1. C4S6 (P21/c): r²SCAN+rVV10 computed VBM–CBM gap 1.8 eV